Calculated properties

TaW$_{3}$S$_{6}$Te$_{2}$ (P3m1, No. 156), chlorine replacing tellurium (Cl$_\text{Te}$) (next to 3 Ta), 1-in-6 replacement | r2SCAN+D3(BJ) | D(E) averaged from about 0.4 eV below to about 0.4 eV above E$_{F}$ 0.158 states/eV per atom
ordered PtSe$_{1.5}$Te$_{0.5}$ (P3m1, No. 156), sheet, layer count 3 | PBE+D3(BJ) | mean NN distance 2.567 Å | thickness between the outermost atoms 27.14 Å | mean interlayer spacing ⟨d⟩ 9.766 Å